The (10-10) surface of wurtzite ZnO [P63mc] (11.2 Å film) was studied in PBE, where its surface energy equals 1.09 J/m².

trigonal tellurium(0001) surface (9.9 Å thick) was studied in r2SCAN, where its surface energy equals 0.37 J/m².

The (11-20) surface of AuPdSn2 [P-3m1] (4.2 Å film) was studied in PET-MAD-S 1.6 (machine-learned potential), where its surface energy equals 0.70 J/m².

Within PBE, tantalum diarsenide(100) surface [No. 12] (16.2 Å thick) (remark: doubtful: it includes the strain energy of another functional's geometry) is found to have a surface energy of 1.51 J/m².